- CaPtSi$_2$ (Cmcm): r²SCAN average Bader charge of Ca 1.39 e, average Bader charge of Pt -1.83 e, average Bader charge of Si 0.22 e
- C$_8$H$_6$FKO$_3$ (P2$_1$/c): r2SCAN+rVV10 CBM effective mass 3.30 m_e